optB88-vdW predicts that monoclinic PtS$_4$Sn (space group No. 12) has a calculated E$_g$ of 0.56 eV.
HSE06@PBE gives orthorhombic Ga$_2$S$_2$Se (100) (space group No. 44) (5.6-Å-thick slab) a calculated E$_g$ of 2.69 eV.
vdW-DF-C09 predicts that a (100) thin film of Ba$_2$O$_6$PbSn (slab thickness of about 9 Å) has a conduction band minimum below the vacuum level of 5.42 eV.
DFT-PBEsol gives hexagonal FeRhSi (space group No. 189) a N(E) within ~0.4 eV of E$_F$ of 0.793 states/eV per atom, a spin polarisation in the vicinity of the Fermi level of -53.55 % and a maximum atom-resolved spin moment of 2.505 Bohr magnetons.
DFT (LDA) gives monoclinic CNZr$_2$ (space group No. 12) a unit-cell edge length a of 12.20 Å, a b lattice parameter of 3.207 Å, a unit cell dimension c of 7.767 Å, a mass per unit volume of 7.161 g/cm³, a mean nearest-neighbour (NN) spacing of 2.269 Å and a conventional unit-cell parameter β of 107.4 deg.
DFT-r2SCAN predicts that a (010) thin film of GeSiTi (thickness ≈ 9 Å, indices referred to the ordered cell, V substituted for the outermost Ge) (remark: doubtful) has a vacuum work function of 4.25 eV.
DFT-PBEsol predicts that a neutral Ga vacancy in wurtzite GaN (space group P63mc) (36-atom cell, N-rich) (remark: doubtful) has an E$_f$ of 6.45 eV.
DFT-PBEsol predicts that a substitutional Al impurity at the Si site (next to 2 C) in orthorhombic C$_3$GeSi$_4$ (space group No. 25) (1-in-16 replacement) has a N(E) within ~0.4 eV of E$_F$ of 0.071 states/eV per atom.